Simulation summary

Task: estimate the r2SCAN+rVV10 result for one yttrium atom on an unsupported, defect-free hexagonal bilayer of SiO<sub>2</sub> (at the site of strongest binding).
Answer: magnitude of z relative to the sheet midplane 2.59 Å, Bader effective charge of Y, positive for electron loss 1.54 e, local magnetic moment on the Y atom from Hirshfeld partitioning 0.81 Bohr magnetons, spin moment of the whole cell (N↑ − N↓) 1 Bohr magnetons, shortest Y-O distance 2.27 Å and shortest Y-Si distance 3.07 Å